Simulation summary

Q: What does HSE06 on r2SCAN geometries give for an O vacancy (charge +1; the missing O was bonded to 2 In and 1 Ga; nearest metals Ga at 1.7 Å, In at 2.0 Å, In at 2.3 Å, Ga at 3.3 Å and Zn at 3.8 Å) in low-density amorphous structure of InGaZnO4 at 4.75 grams per cubic centimetre (remark: not checked against measurements; a learned potential made the glass; this form is never the stable one in HSE06)?
A: The RMS field spread σ_B of the whole In, Ga and H EPR hyperfine pattern about its center of gravity is 127.9 mT, the residual In, Ga and H hyperfine-induced ESR width without the dominant nucleus (SD of the full spectrum about its centre) is 39.7 mT and the spin participation number divided by the number of atoms in the cell (N ≈ 170) is 0.059.